With PBEsol, we obtain for CrFe5Ir2N2 (I4/mmm) (remark: doubtful) a longitudinal sound speed in the polycrystalline material of 6.043 km/s, a S-wave velocity of the polycrystalline material of 3.470 km/s and a Debye temperature ΘD from the average sound velocity of 522.1 K.
Calculations on CuIn2PSe2 (I-4m2) (at 4 GPa) with r2SCAN (remark: without LO-TO splitting) yield a top zone-centre optical mode of 336 cm-1.
With PBEsol, we obtain for HfRb2Br4I2 (C2/m) (at the lattice parameters of Rb2TiBr4I2) a softest optical mode frequency at q = 0 (negative if unstable) of 17.73 cm-1.
Calculations on PdBaSb2 (Cmcm) with r2SCAN yield a cell volume per atom of 28.5 Å³/atom.
Calculations on In4Mo (Im-3m) with MACE-MPA-0 (machine-learned potential) yield a modulus of rigidity (Hill average) of 39.37 GPa, an E_Hill of 100.1 GPa, an elastic constant C11 of 110.5 GPa, an elastic constant C12 of 54.16 GPa, an elastic constant C44 of 49.25 GPa and a ν_VRH of 0.271.
With rVV10, we obtain for Sb4Te4I3Cl (Cm) a heat of formation of -0.44 eV per atom.
Calculations on Sc2CaB2O7 (R32) (under 2 GPa) with HISS yield a computed direct gap Eg,dir of 7.139 eV.
With PET-OMat-S (machine-learned potential), we obtain for Co4Fe3Ge (P4/mmm) a heat of formation of -0.11 eV per atom.
With HSE06+D3(BJ), we obtain for Pt2TiS2Se4 (P3m1) (-1% (0001) biaxial strain) a computed bandgap energy of 0.00 eV.
With PBEsol, we obtain for Pd6TaSb (P4/mmm) a cell volume per atom of 15.4 Å³/atom.
Experiment gives unstrained FeCo (Pm-3m) an ordered moment of 2.9 μB (for Fe). With PBEsol, we obtain for B2 FeCo (+2.4% biaxial strain parallel to (110), zero out-of-plane strain) a density of states within about 0.2 eV of the Fermi energy of 0.770 states/eV per atom, an average electron speed at the Fermi level of 3.743 10⁵ m/s, a spin polarization near EF of -59.11 %, a maximum spin magnetic moment on a single atom of 2.821 μB, an E_strained − E_unstrained of 19.88 meV per atom and an average in-plane stress (σxx + σyy)/2 (tensile > 0) of 11.33 GPa.
Calculations on lead indium tantalate (P4/mmm) with r2SCAN yield a computed direct gap Eg,dir of 2.755 eV.